Calculated properties

With r²SCAN, we obtain for CaLaNS in R3m, no. 160 a highest phonon frequency of 470 cm-1, a highest longitudinal phonon frequency at gamma of 469 cm-1, a mean phonon frequency of 215 cm-1, a Debye temperature of the mean phonon frequency of 412 K, a widest phonon gap of 14 cm-1 and a zero point energy of 39.9 meV/atom.

Calculations on Na₂ZnGe₂S₆ in Cc, no. 9 (for T = 300 K) with r²SCAN yield a median free path (heat carriers) of 16 nm, a median speed (heat carriers) of 2.1 km/s and a median lifetime (heat carriers) of 6.6 ps.